Computed values

Calculations on a Bi dopant on a Sn site in SnTi$_{3}$O$_{7}$ (P2$_{1}$/m, monoclinic) (site fraction 1/4) with GGA-PBEsol (remark: doubtful) yield a ΔE$_{sub}$ of 0.79 eV. With r²SCAN+SOC, we obtain for a Rh dopant on an Ag site in Ti$_{2}$Ag (I4/mmm, tetragonal) (site fraction 1/9) a ΔE$_{sub}$ of -1.26 eV. With BEEF-vdW, we obtain for a vanadium dopant on a Sb site in Sb$_{2}$Se$_{2}$Te (R-3m, rhombohedral) (site fraction 1/14) (remark: doubtful) a ΔE$_{sub}$ of -0.53 eV. With HSE06, we obtain for a Ti dopant on a Sc site in NaCl-type scandium monoselenide (site fraction 1/16) (remark: doubtful: it includes the strain energy of another functional's geometry) a ΔE$_{sub}$ of 1.10 eV.